DFT results

r2SCAN+rVV10 gives one Zr atom on a free-standing trigonal-prismatic (1H) MoTe$_2$ monolayer missing one Te atom from its upper face (adatom site after deposition from below) a Bader charge of Zr of 1.12 e, a Zr magnetic moment (Hirshfeld) of 1.64 μB, a total spin moment M$_{tot}$ of 4 μB, a shortest Zr-Te distance of 2.78 angstrom and a shortest Zr-Mo distance of 3.43 angstrom.
r2SCAN meta-GGA gives the silicon–lanthanum complex (SiHf–LaZr) in HfZrO$_4$ (space group Pc) (-1 charge state, polar o-phase, Hf and Zr ordered on alternate (001) planes) a Bader partial charge q on one zirconium atom lying 3.9 Å from the defect center of 2.69 e, a Bader partial charge q on one oxygen atom lying 4.0 Å from the defect center of -1.29 e, a Bader partial charge q on one oxygen atom lying 4.1 Å from the defect center of -1.33 e, a Bader partial charge q on one hafnium atom lying 4.6 Å from the defect center of 2.65 e and a Bader partial charge q on one zirconium atom lying 4.9 Å from the defect center of 2.66 e.
r2SCAN on r2SCAN+rVV10 geometries gives a surface Zr atom (bonded to 6 O, and to N of the adsorbate; 1.5 Å below the adsorbate-free surface's top heavy atom; one of 2 alike) beside intact adsorbed Sn(NMe2)4 on hydroxylated (-111) face of monoclinic-phase ZrO$_2$ bearing 4.5 bridging OH groups per square nanometer (coverage 0.75 × 10¹⁴ cm⁻²) (remark: a bond of the surface opens; less sure, as electrons probably drifted into a level that the hole pulls down) a QTAIM charge of Zr in the presence of the core hole, including the hole's charge of 2.67 e.
r2SCAN on r2SCAN+rVV10 geometries gives a Zr atom (in C6H18N3Zr; bonded to 3 N, and to 3 O of the surface) of the adsorbed product of the step O-H* + Zr(NMe2)4 → O-Zr(NMe2)3* + HNMe2 on hydroxylated hexagonal La2O3(0001), with 10.0 OH per nm² (coverage 0.83 per nm²) (remark: one of several forms of this termination; the surface is metastable, as it has a lower form; the product may have lower forms) a Zr Bader charge (ground state) of 2.51 e.
r2SCAN+rVV10 predicts that Zr single atom + 2 V_S (adjacent, both top layer) in free-standing 1H-WS$_2$ monolayer (adsorbed from above) has a Bader charge of Zr of 1.32 e, a Zr magnetic moment (Hirshfeld) of 0.00 μB, a total spin moment M$_{tot}$ of 0.0 μB, a shortest Zr-W distance of 2.73 angstrom and a shortest Zr-S distance of 2.81 angstrom.
r2SCAN meta-GGA predicts that an added Zr atom in tetragonal Ta$_4$N$_5$ (space group I4/m) (Ta-site kick-out, with the displaced Ta kept in the cell) has a Bader charge on Zr of 2.17 e, a μ(Zr) of 0 μB, a relaxation volume of 11.0 Å^3 and a minimum Zr-N distance of 2.17 angstrom.
r2SCAN on r2SCAN+rVV10 geometries gives a Zr atom (in C8H26N4Zr; bonded to 4 N, and to O of the surface) of reacted Zr(NMe2)4 (turned into C8H26N4Zr (with H2 from the slab, on O)) on hydroxylated monoclinic HfO2(-111), with 2.3 terminal OH, 2.3 bridging OH and 2.3 H2O per nm² (coverage 0.76 per nm²) (remark: other products may be lower) a Zr Bader charge (ground state) of 2.43 e, a QTAIM charge of Zr in the presence of the core hole, including the hole's charge of 2.37 e and a gain in QTAIM electron population of the adsorbate due to the core hole (exaggerates the charge transfer) of 0.27.
r2SCAN meta-GGA gives an additional zirconium atom in the amorphous Ni$_{60}$Nb$_{40}$ matrix (optimized from starting points in the largest free-volume pockets, avg. over sites) (remark: a learned potential made the glass) a Bader charge of Zr at rest of 1.32 e, an atomic volume of Zr at its relaxed site from Bader analysis of 13.8 Å^3, a Zr magnetic moment at the energy minimum of 0 μB and a d$_{NN}$ of Zr at its relaxed site of 2.49 angstrom.
r2SCAN on r2SCAN+rVV10 geometries gives a Zr atom (in a molecule with no bond to the surface; bonded to 4 N) of intact adsorbed Zr(NMe2)4 on silylated SiO$_2$ (α-cristobalite, (101) face) with 2.4 –OSi(CH₃)₃ and 2.4 residual OH per nm² (coverage 0.61 × 10¹⁴ cm⁻²) (remark: one of several forms of this termination) a Zr Bader charge (ground state) of 2.33 e, a QTAIM charge of Zr in the presence of the core hole, including the hole's charge of 2.23 e and a gain in QTAIM electron population of the adsorbate due to the core hole (exaggerates the charge transfer) of 0.06.
r2SCAN on r2SCAN+rVV10 geometries gives a Zr atom (in Cl3Zr; bonded to 3 Cl, and to Si of the surface) of the adsorbed product of the step Si-H* + ZrCl4 → Si-ZrCl3* + HCl on Si0.5Ge0.5(100)-(2×1), with one H on each dimer atom (coverage 0.82 per nm²) (remark: one random arrangement of the alloy; the product may have lower forms; less sure, as electrons probably drifted into a level that the hole pulls down) a QTAIM charge of Zr in the presence of the core hole, including the hole's charge of 1.80 e and a gain in QTAIM electron population of the adsorbate due to the core hole (exaggerates the charge transfer) of 0.79.
r2SCAN meta-GGA gives zirconium diffusing by the vacancy mechanism in tetragonal Ru$_2$Al$_3$ (space group I4/mmm) (occupying the Al lattice site, associated with a missing Al atom) a Bader charge on Zr at the saddle point of 1.35 e, a μ(Zr) at the transition state of 0 μB, a relaxation volume at the saddle point of 3.6 Å^3, a shortest Zr-Ru interatomic distance at the saddle point of 2.58 angstrom and a shortest Zr-Al interatomic distance at the saddle point of 2.72 angstrom.
r2SCAN meta-GGA gives Zr migration by the vacancy mechanism in Ti2AlC (space group P63/mmc) (on Al's site, paired with a vacancy of Al) a Bader charge on Zr at the saddle point of 0.02 e, a μ(Zr) at the transition state of 0 μB, a relaxation volume at the saddle point of 4.9 Å^3, a shortest Zr-Ti interatomic distance at the saddle point of 2.65 angstrom and a shortest Zr-Al interatomic distance at the saddle point of 2.91 angstrom.